| Compound | Symmetry | Case | Theory | Result |
|---|---|---|---|---|
| Ba$_2$F$_{10}$Mg$_3$ | C2/m, No. 12 | - | r2SCAN+rVV10 | D$_{calc}$ 4.58 g/cm³; signed distance to the hull of all other phases (positive above) -3 meV/atom; cohesive energy 5.29 eV/atom |
| GeHgS | Pmmn, No. 59 | - | r2SCAN+rVV10 | incompressibility 25 GPa |
| Ru$_6$Sc$_5$V(010) | Cmmm, No. 65 | - | DFT (r2SCAN) | surface energy 1.96 J m⁻² |
| Pb8Zr5Ti3O24 | Pm | neutral O vacancy | DFT (r2SCAN) | net moment change per monovacancy (ΔM$_{vac}$) 0.00 μ_B |
| Au$_2$NaZn$_9$ | I4$_1$/amd, No. 141 | - | DFT (r2SCAN) | total magnetic moment per atom 0.00 μ_B/atom |
| O$_2$SrZn | Pnma, No. 62 | - | DFT (r2SCAN) | D$_{calc}$ 5.59 g/cm³; signed distance to the hull of all other phases (positive above) -13 meV/atom; cohesive energy 4.56 eV/atom |
| Ba$_3$In$_2$P$_4$ | C2/c, No. 15 | H interstitial | the study of a defect (r2SCAN+rVV10, against HSE06's band edges) | formation energy of the defect with the Fermi level at mid-gap, under growth conditions that favour it 0.93 eV |
| MnCuAl2 | I4/mmm | - | DFT (r2SCAN) | calculated bandgap energy 0.00 eV |